When the band of the twist of GeH2 bonded to two Si (mixed with the wag of GeH2 bonded to two Si; 2 modes per cell) at the reacting site before the step H* + H* → H2(g) (with one atom from each of two neighbouring top atoms that aren't dimerised (GeH-H and GeH-H); each site atom also has an outer H) on Si(001)(2×1)-H (2.4 nm² cell) is calculated with r2SCAN+rVV10 (remark: not checked against measurements; this method's intensities are noisy on Si and Ge, and weak ones by twofold or more), the infrared intensity (per cell, field normal to the surface) is 0.0 km/mol.
We ran r2SCAN+rVV10 on the band of the antisymmetric N-H stretch of weakly hydrogen-bonded NH2 bonded to Si (one mode per cell) at the reacting site before the step N-H* + SiMe3(NMe2) → N-SiMe3* + HNMe2 on (101) surface of α-cristobalite SiO2 with 4.9 NH2 groups per nm² (1.6 nm² cell) (remark: not checked against measurements; one of several forms of this termination) and found that its infrared intensity (per cell, field normal to the surface) is 6.2 km/mol.